Computed values

| crystal | space group | system | functional | result |
|---|---|---|---|---|
| OsRh3In4 | Im-3m | - | r2SCAN+rVV10 | formation enthalpy -0.31 eV/atom |
| YHfN$_{2}$Cl | P3m1 | - | r²SCAN | magnetic moment 0.00 Bohr magnetons per atom |
| BeSiP2 | Pna21 | - | HSE | computed minimum direct band gap 2.16 eV |
| K7Na3Zn4Ge4S17 | P-43m | - | HSE | volume 25.9 Å³ per atom |
| Pd$_{6}$O$_{3}$BrCl$_{5}$ | I-4m2 | - | r²SCAN | formation enthalpy -0.58 eV/atom |
| Sc$_{7}$Ti$_{4}$N$_{12}$ | P-1 | - | GGA-PBEsol | computed band-gap energy 0.00 eV |
| ReAlSi | P4/nmm | temperature: 300, grain: 20 | Boltzmann equation in PET-MAD, on a structure that the potential relaxed and DFT didn't | average lattice thermal conductivity at 300 K for a grain size of 20 nm (BTE, machine-learning potential) 6.61 W m⁻¹ K⁻¹ |
| ScTiCN | P4/mmm | spin-orbit: if heavy | phonons alone in r2SCAN, at 300 K | resistivity due to electron-phonon scattering at 300 K 35.19 uOhm cm; r2SCAN electron mean free path at 300 K, including any spin-orbit correction 13.1 nm |
| ordered Zr$_{0.5}$Ti$_{0.5}$O$_{2}$ | I4$_{1}$/amd | - | the RPA on the rivals' mixture (on r2SCAN's orbitals) | RPA energy with respect to decomposition products 114 meV/atom |
| Li$_{3}$CuS$_{8}$ | C2/m | - | r²SCAN | optical transmission window width above the lowest-energy plasmon 0.00 eV; hyperbolic bandwidth 0.35 eV; chroma in the L*a*b* color space 6; CIELAB L* 62; a* value -1; b* value 6 |
| Li$_{2}$CuTiO$_{4}$ | C2/m | - | r2SCAN+U | ρ 4.02 g/cc |
| ordered Cd$_{0.25}$Zn$_{0.75}$Se | P-43m | - | PBEsol, with HSE06's band energies | relative contribution of acoustic modes to the resistivity of holes, to the nearest 5% 5 %; hole transport relaxation time τ$_{h}$ 26 fs; μ$_{p}$ along the axis of maximum hole mobility, from full matrix elements 60 cm² V⁻¹ s⁻¹; magnitude of the thermoelectric power α for hole doping of 10¹⁸ cm⁻³ within that model 470 uV/K; density of states effective mass m*$_{d}$ of holes from HSE06 bands 1.12 m_0; hole weighted mobility μ$_{w}$ (mobility × DOS mass^(3/2)) 72 cm² V⁻¹ s⁻¹ |